compound, space group, system, functional, calculated band gap [eV]
Zr2AuAl2, "P4/mbm, #127", "(1 0 0) face, 13.1 Å film", r²SCAN+SOC, 0.0
Rh2Sn, "Pnma, #62", -, HSE06, 0.0